DFT results

We ran optB88-vdW on Zn substituting for In in Au3InBi2 (C2/m) (1 in 6) (remark: doubtful) and found that its DOS within ~0.4 eV of EF is 0.325 states/eV per atom.
We ran r2SCAN+rVV10 on a neutral Ge interstitial in CaGe2P2 (R-3m) (35-atom cell) and found that its DOS within ~0.4 eV of EF is 0.185 states/eV per atom.
When NiPt9Sc2 (P4/mmm) is calculated with HLE17, the DOS within ~0.4 eV of EF is 0.932 states/eV per atom.
We ran HSE on a neutral Cu vacancy (next to 8 Cu and 2 Si) in CaCu11Si (P-1) (26-atom cell) and found that its DOS within ~0.4 eV of EF is 0.247 states/eV per atom.
When Pb substituting for Ga in LaRhGa (P4/nmm) (1 in 8) is calculated with GGA-PBEsol, the DOS within ~0.4 eV of EF is 0.708 states/eV per atom.
We ran r²SCAN on a barium-for-strontium substitution (Ba_{Sr}) in α-ThSi2-type SrSi2 (1 out of 10) and found that its DOS within ~0.4 eV of EF is 0.288 states/eV per atom.
When a silicon-for-arsenic substitution (Si_{As}) in ZnAg2AsS4 (I-4) (1 out of 4) is calculated with r²SCAN (remark: doubtful: the cells may differ in a second way, such as a distortion that only some of them made, so their differences needn't come from the stated change), the DOS within ~0.4 eV of EF is 0.173 states/eV per atom.
When a silver-for-gold substitution (Ag_{Au}) (site 2 of 3) in Al3ZnAu4Sr2 (P-4m2) (12.5% Ag substitution) is calculated with AM05, the DOS within ~0.4 eV of EF is 0.509 states/eV per atom.
We ran BLYP on NiWTi2 (Cmmm) and found that its DOS within ~0.4 eV of EF is 0.954 states/eV per atom.
When a lithium-for-palladium substitution (Li_{Pd}) (next to 4 Ag and 8 Pd) in AgPd6Hf (P4/mmm) (1 out of 24) is calculated with HSE, the DOS within ~0.4 eV of EF is 0.446 states/eV per atom.
When a neutral vacancy on the rhodium sublattice (V_{Rh}) in Ag3Rh2Mg4 (P-3m1) (calculated in a cell of 36 atoms) is calculated with HSE, the DOS within ~0.4 eV of EF is 0.249 states/eV per atom.
We ran TM on Au4MgSr2Ge3 (P-4m2) and found that its DOS within ~0.4 eV of EF is 0.401 states/eV per atom.